According to r2SCAN, B on In's site in zinc-blende InP (F-43m) (neutral) has a B–P distance to the 4 nearest P neighbors of 2.09 angstrom and a force constant k of the B–P stretch (4 nearest P atoms) of 3.5 eV/Å². According to r2SCAN, B at the Al position in cubic aluminium phosphide (charge-neutral) has a B–P distance to the 4 nearest P neighbors of 2.08 angstrom and a force constant k of the B–P stretch (4 nearest P atoms) of 4.2 eV/Å². At the r2SCAN level, c-boron monophosphide shows a B–P distance to the 4 nearest P neighbors of 1.96 angstrom and a force constant k of the B–P stretch (4 nearest P atoms) of 9.3 eV/Å².